{"compound": "hydrogen interstitial close to the amorphous La2O3/amorphous HfO2 interface", "system": "0.7 Å inside a-La2O3 from interface 1, coordinated by 1 O (q = +1) or by 1 Hf and 2 La (q = -1)", "method": "r2SCAN meta-GGA", "remark": "one site in one model; one charge is only metastable; its depth differs with its charge; the same calculation in HSE06 missed its lab check", "transition level above valence band of amorphous La2O3 (+1/0) [eV]": 3.78}